{"compound": "gas-phase protolysis NbCp(CO)4 + HCOOH → Nb(HCOO)(CO)4 + CpH", "method": "PBE0-D3(BJ)//ωB97X-D3(BJ)", "remark": "the same calculation in ωB97M-V missed its lab check on transition metals' reaction enthalpies", "ΔHr(T = 298 K) [kJ/mol]": 96.9}
{"compound": "homogeneous gas reaction in which Pt(CH₃)F₅ and Al(CH₃)₃ swap ligands to yield Pt(CH₃)₂F₄ and Al(CH₃)₂F", "method": "PW6B95-D3(BJ)//ωB97X-D3(BJ)", "remark": "not checked against measurements; a species has a lower, rearranged form; strong spin-orbit coupling is left out; a species is a high-lying triplet, not what would really form", "ΔHr(T = 298 K) [kJ/mol]": -398.7}
{"compound": "homogeneous gas reaction MoO₂Br₂ + SiHCl → MoO₂(SiHBrCl)Br (bond insertion)", "method": "ωB97M-V//ωB97X-D3(BJ)", "remark": "this method missed its lab check on transition metals' reaction enthalpies; a species has a lower, rearranged form", "ΔHr(T = 298 K) [kJ/mol]": -157.3, "reaction Gibbs energy ΔrG at 100 °C and 1 bar [kJ/mol]": -97.5, "reaction Gibbs energy ΔrG at 200 °C and 1 bar [kJ/mol]": -80.3, "reaction Gibbs energy ΔrG at 300 °C and 1 bar [kJ/mol]": -63.2, "reaction Gibbs energy ΔrG at 400 °C and 1 bar [kJ/mol]": -46.1}
{"compound": "the gas-phase oxidative addition Ir(hfac)(CO) + H2O → IrH(hfac)(OH)(CO)", "system": "hfac: hexafluoroacetylacetonate", "method": "r2SCAN-D4//ωB97X-D3(BJ)", "remark": "the same calculation in ωB97M-V missed its lab check on transition metals' reaction enthalpies", "ΔHr(T = 298 K) [kJ/mol]": -134.1}
{"compound": "homogeneous gas reaction in which IrH₃F₃ and BH₃ swap ligands to yield IrH₄F₂ and BH₂F", "method": "CCSD(T)//ωB97X-D3(BJ)", "remark": "not checked against measurements; a species has a lower, rearranged form; strong spin-orbit coupling is left out; a species is a high-lying quartet, not what would really form", "ΔHr(T = 298 K) [kJ/mol]": -164.4}
{"compound": "homogeneous gas reaction Al(CH₃)₂Cl + GeH₂ → Al(GeH₂CH₃)(CH₃)Cl (bond insertion)", "method": "PBE0-D3(BJ)//ωB97X-D3(BJ)", "ΔHr(T = 298 K) [kJ/mol]": -177.1}
{"compound": "homogeneous gas reaction in which TiH₃I and BH₃ swap ligands to yield TiH₄ and BH₂I", "method": "r2SCAN-D4//ωB97X-D3(BJ)", "remark": "not checked against measurements", "ΔHr(T = 298 K) [kJ/mol]": 128.5}
{"compound": "homogeneous gas reaction in which IrCl(CO)₃ and Al(C₂H₅)₃ swap ligands to yield Ir(C₂H₅)(CO)₃ and Al(C₂H₅)₂Cl", "method": "PW6B95-D3(BJ)//ωB97X-D3(BJ)", "remark": "not checked against measurements", "ΔHr(T = 298 K) [kJ/mol]": -59.5}
{"compound": "homogeneous gas reaction in which ScCl₃ and Ga(CH₃)₃ swap ligands to yield Sc(CH₃)Cl₂ and Ga(CH₃)₂Cl", "method": "PW6B95-D3(BJ)//ωB97X-D3(BJ)", "remark": "not checked against measurements", "ΔHr(T = 298 K) [kJ/mol]": 65.6}
{"compound": "gas-phase abstraction MoH2Cp2 + F → MoHCp2 + HF", "method": "ωB97M-V//ωB97X-D3(BJ)", "remark": "this method missed its lab check on transition metals' reaction enthalpies", "ΔHr(T = 298 K) [kJ/mol]": -283.9, "reaction Gibbs energy ΔrG at 100 °C and 1 bar [kJ/mol]": -293.2, "reaction Gibbs energy ΔrG at 200 °C and 1 bar [kJ/mol]": -295.5, "reaction Gibbs energy ΔrG at 300 °C and 1 bar [kJ/mol]": -297.6, "reaction Gibbs energy ΔrG at 400 °C and 1 bar [kJ/mol]": -299.6}
{"compound": "gas-phase reaction Mo(cyclo[CH2CHCHCHCHCHCH])(CO)2 + Si(NH2)(OSiH3)3 → MoH(NHSi(OSiH3)3)(cyclo[CH2CHCHCHCHCHCH])(CO)2", "system": "second reactant: a molecular model of an amino group on oxide; surface modeled: silicon oxynitride", "method": "ωB97M-V//ωB97X-D3(BJ)", "remark": "not checked against measurements; a species has a lower, rearranged form; the path may end in a higher isomer of the product", "ΔHr(T = 298 K) [kJ/mol]": -64.8, "reaction Gibbs energy ΔrG at 100 °C and 1 bar [kJ/mol]": 19.3, "reaction Gibbs energy ΔrG at 200 °C and 1 bar [kJ/mol]": 42.4, "reaction Gibbs energy ΔrG at 300 °C and 1 bar [kJ/mol]": 65.4, "reaction Gibbs energy ΔrG at 400 °C and 1 bar [kJ/mol]": 88.4}
{"compound": "MoO₂I₂ + H₂O₂ → MoO₂(OOH)I + HI (gas-phase protonolysis)", "method": "PW6B95-D3(BJ)//ωB97X-D3(BJ)", "remark": "the same calculation in ωB97M-V missed its lab check on transition metals' reaction enthalpies", "ΔHr(T = 298 K) [kJ/mol]": 21.8}
{"compound": "homogeneous gas reaction in which Pt(CH₂CHCH₂)₂ and BH₃ swap ligands to yield PtH(CH₂CHCH₂) and BH₂CH₂CHCH₂", "method": "ωB97M-V//ωB97X-D3(BJ)", "remark": "not checked against measurements", "ΔHr(T = 298 K) [kJ/mol]": 85.9, "reaction Gibbs energy ΔrG at 100 °C and 1 bar [kJ/mol]": 64.2, "reaction Gibbs energy ΔrG at 200 °C and 1 bar [kJ/mol]": 58.5, "reaction Gibbs energy ΔrG at 300 °C and 1 bar [kJ/mol]": 52.8, "reaction Gibbs energy ΔrG at 400 °C and 1 bar [kJ/mol]": 47.2}
{"compound": "ReCl₅ + H₂O₂ → Re(OOH)Cl₄ + HCl (gas-phase protonolysis)", "method": "ωB97M-V//ωB97X-D3(BJ)", "remark": "this method missed its lab check on transition metals' reaction enthalpies; strong spin-orbit coupling is left out", "ΔHr(T = 298 K) [kJ/mol]": -19.3, "reaction Gibbs energy ΔrG at 100 °C and 1 bar [kJ/mol]": -14.1, "reaction Gibbs energy ΔrG at 200 °C and 1 bar [kJ/mol]": -12.8, "reaction Gibbs energy ΔrG at 300 °C and 1 bar [kJ/mol]": -11.6, "reaction Gibbs energy ΔrG at 400 °C and 1 bar [kJ/mol]": -10.6}
{"compound": "gas-phase ligand exchange MgCp2 + AlH3 → MgHCp + AlH2Cp", "method": "ωB97M-V//ωB97X-D3(BJ)", "remark": "not checked against measurements", "ΔHr(T = 298 K) [kJ/mol]": 51.1, "reaction Gibbs energy ΔrG at 100 °C and 1 bar [kJ/mol]": 38.9, "reaction Gibbs energy ΔrG at 200 °C and 1 bar [kJ/mol]": 35.0, "reaction Gibbs energy ΔrG at 300 °C and 1 bar [kJ/mol]": 31.1, "reaction Gibbs energy ΔrG at 400 °C and 1 bar [kJ/mol]": 27.1}
{"compound": "Ru(NH₂)Cl₃ + NH₃ → Ru(NH₂)₂Cl₂ + HCl (gas-phase protonolysis)", "method": "PW6B95-D3(BJ)//ωB97X-D3(BJ)", "remark": "the same calculation in ωB97M-V missed its lab check on transition metals' reaction enthalpies", "ΔHr(T = 298 K) [kJ/mol]": 12.8}